Simulation summary

Compound & Space group & Case & Method & Remark & Result \\
\hline
rutile germanium dioxide & - & Hg substitutional on Ge (Hg_Ge), lowest-energy configuration for each charge state & DFT (r2SCAN) & not checked against measurements & relaxation volume (charge -1, Fermi level at the valence band top) 16.7 Å³; relaxation volume (charge -1, Fermi level at the conduction band bottom) 8.4 Å³ \\
gaseous MnMe(CO)3 & - & name: tricarbonyl(methyl)manganese & binary-encounter-Bethe (BEB) theory on G0W0 levels//ωB97X-D3(BJ) & not checked against measurements; a ground state's spin is unsure & total electron-impact ionization cross section at 70 eV 16.2 Å²; total electron-impact ionization cross section at 100 eV 16.5 Å²; total electron-impact ionization cross section at 200 eV 14.1 Å²; total electron-impact ionization cross section at 500 eV 8.87 Å²; total electron-impact ionization cross section at 1000 eV 5.54 Å² \\
4H-silicon carbide & - & Mg–Sc defect pair (Mg_Si–Sc_Si), 4H, charge state +1, S = 2, Si(h) and Si(k) sites, approx. Cs symmetry & r2SCAN on HSE06 geometries & such values missed their lab check; the ground state is unsure; not corrected for spin contamination; values under 150 MHz may be the supercell's & zero-field splitting D (spin-spin part only) -397 MHz; size of the zero-field splitting E (spin-spin part only) 84 MHz \\
InAlP2 & No. 115 & vanadium substitutional on In & DD-RSH-CAM & less sure for a partly filled d or f shell; this method missed its lab check & transition level above valence band (0/-1) 1.57 eV; transition level below conduction band (0/-1) 0.81 eV \\
perovskite SrZrO3 with 4 Zr replaced by Hf in a supercell of 8 formula units & - & one SQS supercell relaxed to zero stress, P-1 symmetry & r2SCAN+rVV10 & not checked against measurements & mean bond length of Sr 2.679 Å; shortest bond of Sr 2.502 Å; effective coordination number of Sr 8; largest displacement of Sr from its ideal site 0.18 Å; mean bond length of Zr 2.094 Å; shortest bond of Zr 2.090 Å \\
reaction TaCp(CO)4* → Ta(cyclo[CCHCHCHCH])(CO)4* + H* on N-terminated ε-TaN(10-11) & - & - & harmonic transition-state theory on rev-vdW-DF2 & this method missed its lab check on barriers; a lower path, on which other bonds change too, may exist & log10 of the forward rate constant in s⁻¹ (200 °C) 7.4; log10 of the forward rate constant in s⁻¹ (300 °C) 8.5; log10 of the forward rate constant in s⁻¹ (400 °C) 9.2; log10 of the reaction probability per collision from the gas (300 °C) 0.0 \\
cleavage of SiH2I2* into SiH2I* + I* on a C54-type TiSi2(111) slab terminated by Si and pre-covered by 5.9 I per nm² & - & slab area 1.36 × 10⁻¹⁴ cm² per cell & RPBE//rev-vdW-DF2 & the layer has a lower arrangement that the search missed; the surface itself rearranges & energy of the transition state relative to the gas-phase reactant 2.62 eV \\
Ge-Ge bond cleavage by F⁻ in the germanium cluster model GeH2(GeH3)-GeH3 in water & - & without additional explicit water molecules, etchant 1 mol L⁻¹, direct path (no adduct) & r2SCAN-D4/SMD//B3LYP-D4 & this method missed its lab check; the change with temperature is unreliable; rough, as its top isn't a saddle; with so few waters the barrier may be far off; ωB97M-V's barriers for Ge and SiGe are far above those from measured etch rates & log10 of the Eyring rate per bond in s⁻¹ (80 °C, 1 mol/L of etchant) 3.9 \\
the reaction Co(CO)3(NO)* → Co(CO)2(NO)* + CO* on Si-terminated CoSi2(111) precovered with 8.1 H per nm² & - & 1.12 nm² cell & r2SCAN+rVV10//rev-vdW-DF2 & the same calculation in rev-vdW-DF2 missed its lab check on clean surfaces' barriers; counts from the reactant's rearranged layer; the top may be too high, as its layer is in a higher form than the reactant's; the clean surface's value is doubtful & energy of the transition state less that on the clean surface, both relative to the gas -0.05 eV \\
(2×1)-reconstructed Si0.5Ge0.5(100) with each dimer atom capped by a single Cl & - & C atom (in C6H16NSi; bonded to H, N and 2 C; one of 2 alike) of reacted SiH3(NiPr2) (split into C6H16ClNSi (with Cl from the slab, with no bond to the surface) and H (on Ge)), adsorbate coverage of 0.82 per nm² & HSE06 ΔSCF on r2SCAN+rVV10 geometries & not checked against measurements; one random arrangement of the alloy; other products may be lower & core-level C 1s binding-energy shift (relative to C bonded to H, N and 2 C in gaseous SiH3(NiPr2)) -0.38 eV \\
w-ZnS:Mg with Mg at 8.33% of cation sites & - & unstressed, one Zn44Mg4S48 SQS, uniform polarity inversion across the flat-layer hexagonal state & HSE06 on r2SCAN+rVV10 geometries & not checked against measurements & switching barrier 311.9 meV per formula unit \\
Ti-site co-substituted BaTiO3 perovskite (1 Mg + 2 Nb, 8-f.u. cell) & - & clamped single-domain crystal at 0 K, lowest-energy atomic arrangement found, optimized at zero stress, space group Cm, referred to pseudocubic axes a ≤ b ≤ c & DFT (LDA) & the same calculation in r2SCAN+rVV10 missed its lab check; the cell is polar, so this may be a frozen ferroelectric's response & mean static permittivity 88.4; static permittivity along a 89.0; static permittivity along b 89.0; static permittivity along c 87.2 \\
InGaAs2 & - & primary As recoil, CuAu-ordered zinc blende structure, bonded to 2 Ga and 2 In, 144-atom cell at 0 K, kicked along [1 -0.15 -0.7], 42° from pointing at a bonded neighbour, on a line that passes 1.1 Å from the As atom 4.2 Å ahead, one trajectory after a recoil of 15.7 eV & r2SCAN molecular dynamics & - & distance of the struck atom from its site (at 6.56 fs) 0.41 Å; distance of the struck atom from its site (at 8.38 fs) 0.53 Å; distance of the struck atom from its site (at 12.11 fs) 0.75 Å; distance of the struck atom from its site (at 18.08 fs) 1.08 Å; distance of the struck atom from its site (at 26.76 fs) 1.51 Å; distance of the struck atom from its site (at 40.39 fs) 2.14 Å \\
tungsten & No. 229 & ledge along [01-1] characteristic of vicinal planes tilted towards (111) from the (211) face, stepped (533) face without reconstruction, monolayer steps, 14.6 Å terrace width, mean of the 8-coordinate W atoms counting bonds up to 3.28 Å & DFT (PBEsol) & - & outward displacement from the bulk site (normal to the vicinal surface) -0.17 Å; mean change in its bond lengths from the bulk -2.9 %; centre of its occupied d states (relative to the Fermi level) -2.25 eV \\
ditungsten carbide & No. 162 & O_i diffusion, highest saddle point along the three-dimensional migration path, O adjacent to 4 W and 3 C & DFT (r2SCAN) & - & Bader charge of O -1.16 e; Bader volume of O 8.0 Å³ \\
formation of neutral Cl and a weakly bound [SbCl2(thf)]⁻ fragment cluster by DEA to SbCl3(thf) in the gas phase & - & thf: tetrahydrofuran & CCSD(T)//ωB97X-D3(BJ) & not checked against measurements & thermochemical threshold energy at 0 K 1.54 eV \\